- amorphous Ge32S68 (at.%): r²SCAN+rVV10 (remark: a learned potential made the glass) density ρ 2.584 g/cc, modulus of elasticity in tension 13.1 GPa, mean coordination 2.64, mean bond distance 2.231 Å, formation energy per atom -0.272 eV per atom